Calculated properties

Task: estimate the Boltzmann equation in r2SCAN+U result for CoPt3O6 in Cmmm.
Answer: κC/(κP + κC) at T = 300 K (r2SCAN+U phonon BTE) 0.65 % and average frequency-normalised phonon broadening at 300 K from r2SCAN+U Boltzmann transport calculations 0.80 %